Simulation summary

Sr3Cu2Ga7 (space group C2/m), Zn substituting for Cu, 1 in 6 by DFT-PBEsol => DOS within ~0.4 eV of EF 0.371 states/eV per atom
tetragonal Mg2ScZn intermetallic (space group I4/mmm) by mBEEF => DOS within ~0.4 eV of EF 0.475 states/eV per atom
monoclinic calcium gold germanide Ca2AuGe2 (space group C2/m), point defect Ta_{Ca} (11-fold site), on 1 of 12 sublattice sites by DFT-PBEsol => DOS within ~0.4 eV of EF 0.320 states/eV per atom
hexagonal BaAuCu intermetallic (space group P-6m2), point defect Ag_{Au}, on 1 of 8 sublattice sites by HISS (remark: doubtful) => DOS within ~0.4 eV of EF 0.330 states/eV per atom
HfNiP (space group Pnma), Nb substituting for Hf, 1 in 8 by optB88-vdW => DOS within ~0.4 eV of EF 0.491 states/eV per atom
tetragonal FeIr3 intermetallic (space group P4/mmm), point defect Mg_{Ir} (site 1 of 2), on 1 of 24 sublattice sites by hybrid DFT (HSE06) => DOS within ~0.4 eV of EF 0.670 states/eV per atom, net spin magnetization integrated over the cell 0.000 μB, largest single-site spin moment (m_max) 3.646 μB
monoclinic titanium aluminum sulfide Ti8AlS9 (space group Cc), middle pair by hybrid DFT (HSE06) => DOS within ~0.4 eV of EF 0.231 states/eV per atom
orthorhombic Ga5NAs4 (space group Imm2) by DFT-PBEsol => DOS within ~0.4 eV of EF 0.038 states/eV per atom
tetragonal strontium magnesium palladium silicide SrMgPdSi2 (space group I-4m2), point defect V_{Pd} (q = 0), 25-site supercell by hybrid DFT (HSE06) => DOS within ~0.4 eV of EF 0.259 states/eV per atom
orthorhombic Au4AgCu2 intermetallic (space group Pbam), point defect Li_{Au} (12-fold site), on 1 of 16 sublattice sites by vdW-DF-cx => DOS within ~0.4 eV of EF 0.288 states/eV per atom
CaMg2Zn9 (space group C2/m) by HISS => DOS within ~0.4 eV of EF 0.229 states/eV per atom
orthorhombic MgZrCo intermetallic (space group Cmcm), point defect Mg_{Co} (q = 0), 36-site supercell by DFT (r2SCAN) => DOS within ~0.4 eV of EF 0.672 states/eV per atom
trigonal Ga3N2P (space group P3m1), point defect Si_{Ga} (next to 1 N), on 1 of 12 sublattice sites by BEEF-vdW => DOS within ~0.4 eV of EF 0.117 states/eV per atom
Bi2Te3-type indium sesquitelluride, point defect Ge_{Te} (6-fold site), on 1 of 21 sublattice sites by BEEF-vdW => DOS within ~0.4 eV of EF 0.496 states/eV per atom
ZrNi4In (space group F-43m), Sn substituting for In, 12.5% Sn by hybrid DFT (HSE06) => DOS within ~0.4 eV of EF 0.584 states/eV per atom
Mg3VRh4 (space group R-3m), Cu substituting for Rh (next to 7 Mg, 6 Rh and 1 V), 1 in 16 by DFT (r2SCAN) => DOS within ~0.4 eV of EF 0.428 states/eV per atom
monoclinic Ti2Nb2CN3 (space group C2/m), point defect O_{N} (next to 3 Nb and 3 Ti), doped with 16.7% oxygen by hybrid DFT (HSE06) => DOS within ~0.4 eV of EF 0.245 states/eV per atom
hexagonal magnesium vanadium phosphide MgV6P4 (space group P-6m2), point defect Se_{P} (6-fold site), on 1 of 12 sublattice sites by hybrid DFT (HSE06) => DOS within ~0.4 eV of EF 0.559 states/eV per atom
cubic scandium hafnium nitride ScHf6N8 (space group Fm-3m), point defect B_{i} (q = 0), 60-site supercell by HISS (remark: doubtful) => DOS within ~0.4 eV of EF 0.138 states/eV per atom
D022 vanadium trialuminide, point defect Cd_{V}, on 1 of 9 sublattice sites by DFT-PBEsol => DOS within ~0.4 eV of EF 0.394 states/eV per atom
orthorhombic FeRuZn6 intermetallic (space group Cmcm) by hybrid DFT (HSE06) (remark: not the ground state) => DOS within ~0.4 eV of EF 0.175 states/eV per atom, spin polarisation in the vicinity of the Fermi level -8.58 %, largest single-site spin moment (m_max) 2.600 μB
tetragonal MgHf2Zr intermetallic (space group P4mm), point defect In_{Mg}, on 1 of 9 sublattice sites by r2SCAN+SOC => DOS within ~0.4 eV of EF 0.869 states/eV per atom
tetragonal calcium gold gallium germanide CaAu2GaGe (space group P4/nmm), point defect Au_{Ca} (q = 0), 30-site supercell by DFT (r2SCAN) => DOS within ~0.4 eV of EF 0.390 states/eV per atom
Ti6ZnTe2 (space group P-62m), neutral Zn-on-Ti antisite (11-fold site), 27-atom cell by DFT-PBEsol => DOS within ~0.4 eV of EF 0.846 states/eV per atom